We ran DFT (r2SCAN) on Ti3Cu4Si4 (space group Immm) and found that its electrons per atom (filled shells, Ti 3d) is 3.0, its band centre from the Fermi level (filled shells, Ti 3d) is -2.01 eV, its electrons per atom (filled shells, Cu 3d) is 9.7, its band centre from the Fermi level (filled shells, Cu 3d) is -4.38 eV, its electrons per atom (filled shells, Si 3p) is 3.4 and its band centre from the Fermi level (filled shells, Si 3p) is -4.03 eV.
When HfTa<sub>2</sub>Ga<sub>4</sub> (space group I4/mmm) is calculated with DFT (r2SCAN), the electrons per atom (filled shells, Ga 4p) is 2.3 and the band centre from the Fermi level (filled shells, Ga 4p) is -3.87 eV.
We ran r2SCAN+rVV10 on ordered CsAuSe<sub>0.5</sub>S<sub>0.5</sub> (space group Amm2) and found that its electrons per atom (filled shells, S 3p) is 4.9 and its band centre from the valence band top (filled shells, S 3p) is -2.64 eV.
When Y<sub>6</sub>AgZn<sub>5</sub> (space group Cmmm) is calculated with DFT (r2SCAN), the electrons per atom (filled shells, Y 4d) is 2.4, the band centre from the Fermi level (filled shells, Y 4d) is -1.77 eV, the electrons per atom (filled shells, Ag 4d) is 9.7, the band centre from the Fermi level (filled shells, Ag 4d) is -5.30 eV, the electrons per atom (filled shells, Zn 3d) is 9.9 and the band centre from the Fermi level (filled shells, Zn 3d) is -7.21 eV.
When YPd14Sn (space group P4/mmm) is calculated with DFT (r2SCAN), the electrons per atom (filled shells, Sn 5p) is 2.5 and the band centre from the Fermi level (filled shells, Sn 5p) is -4.17 eV.
When ScFe3Ge2 (space group P63/mmc) is calculated with DFT (r2SCAN), the electrons per atom (filled shells, Ge 4p) is 3.3 and the band centre from the Fermi level (filled shells, Ge 4p) is -3.73 eV.
When Ba<sub>4</sub>IrGa (space group C2/c) is calculated with DFT (r2SCAN), the electrons per atom (filled shells, Ba 5p) is 6.0, the band centre from the Fermi level (filled shells, Ba 5p) is -14.15 eV, the electrons per atom (filled shells, Ir 5d) is 8.8, the band centre from the Fermi level (filled shells, Ir 5d) is -1.93 eV, the electrons per atom (filled shells, Ga 4s) is 1.7 and the band centre from the Fermi level (filled shells, Ga 4s) is -5.40 eV.
When K<sub>2</sub>SnF<sub>6</sub> (space group P-3m1) is calculated with DFT (r2SCAN), the electrons per atom (filled shells, K 3p) is 6.0, the band centre from the valence band top (filled shells, K 3p) is -9.01 eV, the electrons per atom (filled shells, Sn 5s) is 0.5, the band centre from the valence band top (filled shells, Sn 5s) is -4.83 eV, the electrons per atom (filled shells, Sn 5p) is 0.7 and the band centre from the valence band top (filled shells, Sn 5p) is -2.56 eV.
We ran DFT (r2SCAN) on AgF<sub>2</sub> (space group I4/mcm) and found that its electrons per atom (filled shells, Ag 4d) is 9.4, its band centre from the valence band top (filled shells, Ag 4d) is -2.34 eV, its electrons per atom (filled shells, F 2p) is 5.6 and its band centre from the valence band top (filled shells, F 2p) is -3.85 eV.
When BaLaCuTe<sub>3</sub> (space group Pnma) is calculated with r2SCAN+rVV10, the electrons per atom (filled shells, Ba 5p) is 6.0, the band centre from the valence band top (filled shells, Ba 5p) is -13.39 eV, the electrons per atom (filled shells, La 5d) is 2.0, the electrons per atom (filled shells, La 4f) is 0.2, the band centre from the valence band top (filled shells, La 4f) is -1.21 eV and the electrons per atom (filled shells, Cu 3d) is 9.8.
We ran DFT (r2SCAN) on CaPdSn<sub>4</sub> (space group Cmmm) and found that its electrons per atom (filled shells, Pd 4d) is 9.3, its band centre from the Fermi level (filled shells, Pd 4d) is -3.75 eV, its electrons per atom (filled shells, Sn 5s) is 1.6, its band centre from the Fermi level (filled shells, Sn 5s) is -7.06 eV, its electrons per atom (filled shells, Sn 5p) is 2.7 and its band centre from the Fermi level (filled shells, Sn 5p) is -2.78 eV.
We ran DFT (r2SCAN) on La<sub>2</sub>Cu<sub>4</sub>GaSi<sub>3</sub> (space group P-4m2) and found that its electrons per atom (filled shells, La 5d) is 2.4, its band centre from the Fermi level (filled shells, La 5d) is -2.66 eV, its electrons per atom (filled shells, La 4f) is 0.2, its band centre from the Fermi level (filled shells, La 4f) is -1.97 eV, its electrons per atom (filled shells, Cu 3d) is 9.7 and its band centre from the Fermi level (filled shells, Cu 3d) is -3.56 eV.
When Sc<sub>2</sub>Rh<sub>4</sub>ZnAl (space group P4/mmm) is calculated with DFT (r2SCAN), the electrons per atom (filled shells, Al 3p) is 2.2 and the band centre from the Fermi level (filled shells, Al 3p) is -3.32 eV.
When Rb<sub>3</sub>TaTeSe<sub>3</sub> (space group R3m) is calculated with r2SCAN+rVV10, the electrons per atom (filled shells, Rb 4p) is 6.0, the band centre from the valence band top (filled shells, Rb 4p) is -10.44 eV, the electrons per atom (filled shells, Ta 5d) is 3.7, the electrons per atom (filled shells, Te 5s) is 1.8, the band centre from the valence band top (filled shells, Te 5s) is -9.48 eV and the electrons per atom (filled shells, Te 5p) is 4.9.
When RbCaGeBr<sub>5</sub> (space group C2/c) is calculated with r2SCAN+rVV10, the electrons per atom (filled shells, Rb 4p) is 6.0, the band centre from the valence band top (filled shells, Rb 4p) is -9.72 eV, the electrons per atom (filled shells, Ge 4s) is 1.9, the band centre from the valence band top (filled shells, Ge 4s) is -6.00 eV, the electrons per atom (filled shells, Ge 4p) is 1.6 and the electrons per atom (filled shells, Br 4p) is 5.6.
When SrAg<sub>2</sub>Au<sub>3</sub> (space group Cmcm) is calculated with DFT (r2SCAN), the electrons per atom (filled shells, Ag 4d) is 9.9, the band centre from the Fermi level (filled shells, Ag 4d) is -4.67 eV, the electrons per atom (filled shells, Au 5d) is 9.8 and the band centre from the Fermi level (filled shells, Au 5d) is -4.28 eV.
When Sr<sub>2</sub>Ag<sub>3</sub>InSn<sub>4</sub> (space group P-4m2) is calculated with DFT (r2SCAN), the electrons per atom (filled shells, Sn 5s) is 1.5, the band centre from the Fermi level (filled shells, Sn 5s) is -7.39 eV, the electrons per atom (filled shells, Sn 5p) is 3.2 and the band centre from the Fermi level (filled shells, Sn 5p) is -2.63 eV.
We ran r2SCAN+U on BaCu4O4 (space group P4/nbm) and found that its electrons per atom (filled shells, Ba 5p) is 5.9, its band centre from the Fermi level (filled shells, Ba 5p) is -10.47 eV, its electrons per atom (filled shells, Cu 3d) is 9.5, its band centre from the Fermi level (filled shells, Cu 3d) is -3.34 eV, its electrons per atom (filled shells, O 2p) is 5.2 and its band centre from the Fermi level (filled shells, O 2p) is -2.75 eV.
When Tl<sub>2</sub>ReCl<sub>5</sub>F (space group I4mm) is calculated with r2SCAN+rVV10, the electrons per atom (filled shells, Tl 6s) is 2.0, the band centre from the valence band top (filled shells, Tl 6s) is -3.85 eV, the electrons per atom (filled shells, Tl 6p) is 0.5, the band centre from the valence band top (filled shells, Tl 6p) is -3.46 eV, the electrons per atom (filled shells, Re 5d) is 4.9 and the band centre from the valence band top (filled shells, Re 5d) is -3.26 eV.
When Cu3Au8Ga2 (space group P2/m) is calculated with DFT (r2SCAN), the electrons per atom (filled shells, Cu 3d) is 9.8, the band centre from the Fermi level (filled shells, Cu 3d) is -2.54 eV, the electrons per atom (filled shells, Au 5d) is 9.7, the band centre from the Fermi level (filled shells, Au 5d) is -4.79 eV, the electrons per atom (filled shells, Ga 4s) is 1.4 and the band centre from the Fermi level (filled shells, Ga 4s) is -6.84 eV.
We ran DFT (r2SCAN) on Sc6GeS3 (space group P21/m) and found that its electrons per atom (filled shells, S 3p) is 4.7 and its band centre from the Fermi level (filled shells, S 3p) is -5.36 eV.
We ran DFT (r2SCAN) on SrIn<sub>5</sub>Al (space group P4/mmm) and found that its electrons per atom (filled shells, In 5s) is 1.3, its band centre from the Fermi level (filled shells, In 5s) is -4.93 eV, its electrons per atom (filled shells, In 5p) is 1.9, its band centre from the Fermi level (filled shells, In 5p) is -2.84 eV, its electrons per atom (filled shells, Al 3p) is 2.2 and its band centre from the Fermi level (filled shells, Al 3p) is -4.04 eV.
When CsZnCrCl<sub>6</sub> (space group P312) is calculated with r2SCAN+U+rVV10, the electrons per atom (filled shells, Cl 3p) is 5.6 and the band centre from the valence band top (filled shells, Cl 3p) is -1.65 eV.
We ran DFT (r2SCAN) on AgV<sub>2</sub>AsO<sub>8</sub> (space group P-3m1) and found that its electrons per atom (filled shells, As 4p) is 1.0, its band centre from the valence band top (filled shells, As 4p) is -6.78 eV, its electrons per atom (filled shells, O 2p) is 4.8 and its band centre from the valence band top (filled shells, O 2p) is -3.11 eV.
When trigonal Sr3EuN2I2 (space group P3m1) is calculated with r2SCAN+rVV10, the electrons per atom (filled shells, Eu 5d) is 1.2, the band centre from the valence band top (filled shells, Eu 5d) is -2.97 eV, the electrons per atom (filled shells, Eu 4f) is 6.9, the band centre from the valence band top (filled shells, Eu 4f) is -0.15 eV, the electrons per atom (filled shells, N 2p) is 4.6 and the band centre from the valence band top (filled shells, N 2p) is -2.20 eV.
When GdTi<sub>2</sub>O<sub>5</sub> (space group Pbam) is calculated with r2SCAN+U, the electrons per atom (filled shells, Gd 5d) is 1.1, the band centre from the valence band top (filled shells, Gd 5d) is -5.64 eV, the electrons per atom (filled shells, Gd 4f) is 7.1, the band centre from the valence band top (filled shells, Gd 4f) is -5.61 eV, the electrons per atom (filled shells, Ti 3d) is 2.0 and the band centre from the valence band top (filled shells, Ti 3d) is -5.02 eV.
We ran DFT (r2SCAN) on LaInS<sub>3</sub> (space group P2<sub>1</sub>/m) and found that its electrons per atom (filled shells, La 5d) is 1.7, its electrons per atom (filled shells, La 4f) is 0.2, its band centre from the valence band top (filled shells, La 4f) is -1.39 eV, its electrons per atom (filled shells, In 5s) is 0.9, its band centre from the valence band top (filled shells, In 5s) is -6.08 eV and its electrons per atom (filled shells, In 5p) is 1.5.
We ran r2SCAN+rVV10 on SnS<sub>2</sub>O<sub>6</sub>F<sub>2</sub> (space group P2<sub>1</sub>/c) and found that its electrons per atom (filled shells, Sn 5s) is 1.8, its band centre from the valence band top (filled shells, Sn 5s) is -2.94 eV, its electrons per atom (filled shells, Sn 5p) is 0.9, its band centre from the valence band top (filled shells, Sn 5p) is -4.94 eV, its electrons per atom (filled shells, S 3p) is 1.3 and its band centre from the valence band top (filled shells, S 3p) is -7.05 eV.
We ran r2SCAN+rVV10 on RbAuBr<sub>3</sub> (space group C2/m) and found that its electrons per atom (filled shells, Rb 4p) is 6.0, its band centre from the valence band top (filled shells, Rb 4p) is -10.10 eV, its electrons per atom (filled shells, Au 5d) is 9.4, its band centre from the valence band top (filled shells, Au 5d) is -3.37 eV, its electrons per atom (filled shells, Br 4p) is 5.5 and its band centre from the valence band top (filled shells, Br 4p) is -2.30 eV.
When C<sub>13</sub>H<sub>13</sub>Cl<sub>2</sub>CuN<sub>3</sub>OS (space group P-1) is calculated with r2SCAN+rVV10, the electrons per atom (filled shells, C 2p) is 2.7, the band centre from the valence band top (filled shells, C 2p) is -5.35 eV, the electrons per atom (filled shells, O 2p) is 4.7, the band centre from the valence band top (filled shells, O 2p) is -4.92 eV, the electrons per atom (filled shells, S 3p) is 4.0 and the band centre from the valence band top (filled shells, S 3p) is -2.57 eV.
We ran r2SCAN+rVV10 on SrCaZnSbP (space group Cmc2<sub>1</sub>) and found that its electrons per atom (filled shells, P 3p) is 4.9 and its band centre from the valence band top (filled shells, P 3p) is -2.19 eV.
We ran DFT (r2SCAN) on LaPd<sub>4</sub>Au (space group Cmmm) and found that its electrons per atom (filled shells, Au 5d) is 9.7 and its band centre from the Fermi level (filled shells, Au 5d) is -4.45 eV.